Calculated properties

Task: estimate the r2SCAN with HSE06 band edges + a hydrogenic model with r2SCAN's band mass result for lithium at an interstitial site in ordered Ga$_{0.125}$Al$_{0.875}$N [Cm, no. 8] (an ordered alloy) (remark: a lower state may be missing; the host's gap may be too narrow).
Answer: transition level above valence band (+1/0) 5.17 eV and transition level below conduction band (+1/0) 0.06 eV

Q: What does r2SCAN with HSE06 band edges give for a molybdenum dopant on a carbon site in Si$_{2}$CN$_{4}$ [Aea2, no. 41] (remark: less sure for a partly filled d or f shell; a charge may not be stable; an unsure finite-size correction; the carriers may be the host's own; the host's gap may be too narrow)?
A: The transition level above valence band (-3/-4) is 5.71 eV and the transition level below conduction band (-3/-4) is 0.07 eV.